Simulation summary

According to r2SCAN with HSE06 band edges, crystalline WN/a-Al2O3, with 7 interfacial O atoms per nm² (remark: a learned potential made the glass; doubtful) has a hole Schottky barrier of 2.475 eV.